Computed values

rSCAN predicts that cubic ordered Cs0.25K0.75Cl [Pm-3m, cubic] (remark: doubtful: it includes the strain energy of another functional's geometry) has a heat of formation of -2.16 eV/atom.